First-principles data

GGA-PBEsol run on Hf5Ru4Ni [P4/mmm] finished: elastic stiffness constant C33 = 283.4 GPa, elastic stiffness constant C44 = 78.26 GPa, Voigt-Reuss-Hill Poisson ratio ν_VRH = 0.315, polycrystalline longitudinal sound velocity = 4.761 km/s, aggregate shear-wave velocity VS = 2.475 km/s, Debye temperature from elastic wave velocities = 325.0 K
rVV10 run on ordered W₀.₂₅Mo₀.₇₅Se₁.₂₅Te₀.₇₅ [No. 6], W_Te× center (site 3 of 3), 24-atom cell (remark: doubtful: the moment doesn't fit the electron count, so bands are partly filled on this k-mesh) finished: total spin moment per cell = 0.612 μ_B, maximum site-projected spin moment = 0.207 μ_B
HSE run on AuCu₂Zn [No. 25], Ga_Zn center, 1 in 8 finished: average DOS within approximately ±0.4 eV of the Fermi level = 0.235 states/eV per atom
GGA-PBEsol run on Ta₂Ir₂Au [No. 127], Ti_Ta center, 8.33% Ti finished: average DOS within approximately ±0.4 eV of the Fermi level = 0.601 states/eV per atom
rVV10 run on TiSbSe4 [C2/m], sheet, 3 layers finished: average DOS within approximately ±0.2 eV of the Fermi level = 0.501 states/eV per atom
vdW-DF2 run on BaCa₂Br₆ [No. 162], (112̄0) slab, 3.7 Å film finished: electron affinity χ = 3.39 eV
HSE run on Ba₅Ga₂Bi₅ [No. 12], (110) slab, 4.5 Å film finished: WF = 2.91 eV
r²SCAN+SOC run on Ba₂Au₃Si [No. 25], Cᵢ× center, 24-atom cell, from the pure elements (remark: doubtful: it includes the strain energy of another functional's geometry) finished: defect formation enthalpy ΔHf = 0.51 eV
vdW-DF run on A15 Ti₃Ir [No. 223] finished: average DOS within approximately ±0.4 eV of the Fermi level = 1.365 states/eV per atom
r²SCAN run on La₃Rh₂ [No. 148], V_Rh× center, 30-atom cell finished: average DOS within approximately ±0.4 eV of the Fermi level = 0.826 states/eV per atom
GGA-PBEsol run on Ni3Te2Se4 [C2/m], (110) surface, 3.6 Å film finished: calculated VBM–CBM gap = 0.00 eV
r²SCAN run on Co₄NiSi₅ [No. 83], Ni_Si× center (8-fold site), 30-atom cell finished: mean outward displacement of first-shell atoms from the defect site = 0.173 angstrom, largest displacement magnitude among host-lattice atoms = 0.239 angstrom
SCAN run on Ga₂AlP₂Sb [No. 8] finished: electron effective mass = 0.24 m_0
vdW-DF-C09 run on NiPtBi₂ [No. 164] finished: lowest optical phonon frequency at Γ (imaginary shown as negative) = 83.48 cm-1
TM run on ordered Hf₀.₃₇₅Zr₀.₅Ti₀.₁₂₅N [No. 8], V_Zr× center (site 3 of 4), 48-atom cell finished: average DOS within approximately ±0.4 eV of the Fermi level = 0.309 states/eV per atom
GGA-PBEsol run on Ni₃Au₂In₂ [No. 166] finished: V/N = 15.4 Å³/atom
GGA-PBEsol run on Ir₂Cu₂S₅O [No. 1] finished: V/N = 15.7 Å³/atom
rev-vdW-DF2 run on BSF [P21/m], Se substituting for S, 1 in 16 (remark: doubtful: it includes the strain energy of another functional's geometry) finished: substitutional energy = 0.78 eV
HISS run on LaAgSeTe [R-3m], (11-20) surface, 11.8 Å film finished: calculated smallest valence-to-conduction band gap at the same k-point = 2.520 eV
HSE run on Cd₂HgO₃ [No. 166], (101̄0) slab, 3.9 Å film (remark: doubtful: it includes the strain energy of another functional's geometry) finished: surface energy γ = 1.04 J/m^2
PET-MAD-S 1.6 (machine-learned potential) run on Hf₄NbMoC₄N₂ [No. 5] finished: bulk modulus B = 252 GPa
GGA-PBEsol run on WPd₇ [No. 139], Cu_Pd center (next to 8 Pd and 4 W), 14.3% Cu finished: average DOS within approximately ±0.4 eV of the Fermi level = 0.928 states/eV per atom
HSE run on Ag₂In [No. 63], (001) slab, 12.0 Å film (remark: doubtful: it includes the strain energy of another functional's geometry) finished: surface energy γ = 0.58 J/m^2
r²SCAN run on BaAu2GaGe [I-4m2], In substituting for Ga, 20% In finished: average DOS within approximately ±0.4 eV of the Fermi level = 0.454 states/eV per atom
SevenNet-l3i5 (machine-learned potential) run on PbCdSn2Se4 [Pmmm], neutral Sn vacancy, 32-atom cell, from the pure elements finished: defect formation enthalpy ΔHf = 0.65 eV
r²SCAN+D3(BJ) run on ordered InP₀.₄As₀.₆ [No. 22], Se_As center (site 2 of 2), 1 in 9 (remark: doubtful: it includes the strain energy of another functional's geometry) finished: substitutional energy = 0.32 eV
MS-PBEl run on ordered Ba₀.₅Ca₀.₅Pb₂ [No. 62] finished: average DOS within approximately ±0.4 eV of the Fermi level = 0.503 states/eV per atom
OFR2 run on 1T-platinum ditelluride, Co_Pt center, 1 in 9 (remark: doubtful: it includes the strain energy of another functional's geometry) finished: substitutional energy = 0.43 eV
r²SCAN+rVV10 run on YbCu₂ [No. 194], Pd_Cu center (site 1 of 2), 1 in 24 (remark: doubtful: the average over energy may be far from the value at the Fermi level itself, and can even change the other way) finished: average DOS within approximately ±0.4 eV of the Fermi level = 2.684 states/eV per atom
r²SCAN run on RbTeS2 [P1] finished: G_Hill = 6.55 GPa, Young's modulus (Voigt–Reuss–Hill average) = 17.30 GPa, ω_max(Γ) of the simulation cell = 471.8 cm-1, Voigt-Reuss-Hill Poisson ratio ν_VRH = 0.322, polycrystalline longitudinal sound velocity = 2.689 km/s, aggregate shear-wave velocity VS = 1.379 km/s
rVV10 run on PtSnV₂Se₈ [No. 12] finished: lowest optical phonon frequency at Γ (imaginary shown as negative) = -83.31 cm-1
GGA-PBEsol run on Cs₂PtHgBr₆ [No. 139] finished: elastic stiffness constant C33 = 46.33 GPa, elastic stiffness constant C44 = 4.23 GPa, Voigt-Reuss-Hill Poisson ratio ν_VRH = 0.303, polycrystalline longitudinal sound velocity = 2.187 km/s, aggregate shear-wave velocity VS = 1.162 km/s, Debye temperature from elastic wave velocities = 120.2 K